Computed values

tetragonal NbCoRuSi2 (I-4m2), lattice fixed to that of NbCoNiSi2 by PET-OMat-S (machine-learned potential) (remark: without LO-TO splitting) → ω_max(Γ) 572 cm⁻¹
ZrTi3C2S2 (P3m1) by SevenNet-0 (machine-learned potential) (remark: without LO-TO splitting) → ω_max(Γ) 460 cm⁻¹
hexagonal TaNiAs (P63/mmc) by DFT-PBEsol (remark: without LO-TO splitting) → ω_max(Γ) 363 cm⁻¹
trigonal In4NP2Sb (P3m1) by PET-MAD-S 1.6 (machine-learned potential) (remark: without LO-TO splitting) → ω_max(Γ) 525 cm⁻¹
triclinic Zr2TaNb5Se12 (P1) by MACE-MPA-0+D3(BJ) (machine-learned potential) (remark: without LO-TO splitting) → ω_max(Γ) 234 cm⁻¹
YAg2Zn2 (I4/mmm), -1.2% biaxial strain in the (110) plane by DFT-r2SCAN (remark: without LO-TO splitting) → ω_max(Γ) 240 cm⁻¹
monoclinic Ge2BiSbS5 (Cm) by DFT-r2SCAN (remark: without LO-TO splitting) → ω_max(Γ) 301 cm⁻¹
tetragonal YSc3Zn4 (P4/mmm) by DFT-PBEsol (remark: without LO-TO splitting) → ω_max(Γ) 236 cm⁻¹
tetragonal Y3Ir2Zn (P4/mmm) by MACE-MPA-0 (machine-learned potential) (remark: without LO-TO splitting) → ω_max(Γ) 188 cm⁻¹
cubic RaZrO3 (Pm-3m) by r2SCAN+D3(BJ)-ATM (remark: without LO-TO splitting) → ω_max(Γ) 459 cm⁻¹
monoclinic Mo3Pt (P2/m) by DFT-r2SCAN (remark: without LO-TO splitting) → ω_max(Γ) 223 cm⁻¹
PdAl (P213) by DFT-r2SCAN (remark: without LO-TO splitting) → ω_max(Γ) 339 cm⁻¹
monoclinic BeZn3Se4 (Pm), (010) biaxial strain, ε∥ = +2.4%, ε⊥ = 0 by DFT-r2SCAN (remark: without LO-TO splitting) → ω_max(Γ) 433 cm⁻¹
rhombohedral ScBi3Se6 (R3m) by rVV10 (remark: without LO-TO splitting) → ω_max(Γ) 233 cm⁻¹
tetragonal TiVSi (P4/nmm), -1% uniaxial deformation along [100] by DFT-HSE06 (remark: without LO-TO splitting) → ω_max(Γ) 418 cm⁻¹
tetragonal NaBaAgSnS4 (I-4), under 2 GPa by DFT-PBEsol (remark: without LO-TO splitting) → ω_max(Γ) 354 cm⁻¹